Simulation summary

Task: estimate the r²SCAN result for a neutral Sr monovacancy in orthorhombic SrCu₂Al₃ (Cmcm, #63) (supercell size: 24 atoms, reference: pure elements).
Answer: formation energy 2.32 eV